We ran r2SCAN on orthorhombic RuB [Immm] and found that its DOS at the Fermi level is 0.29 per eV per atom.